DFT results

At the r²SCAN+rVV10 level, the (-111) facet of Al3Sr3N5 [P-1] shows a surface energy σ of 1.35 J/m^2.

According to r2SCAN, the (010) surface of CrTa11N12 [C2] has a surface energy σ of 2.61 J/m^2.

At the r2SCAN level, the (10-11) facet of MoTi8La7Sb8O48 [P312] (remark: may be polar) shows a surface energy σ of 0.89 J/m^2.

According to PBEsol, the (301) facet of MgY2Ge2 [P4/mbm] has a surface energy σ of 1.37 J/m^2.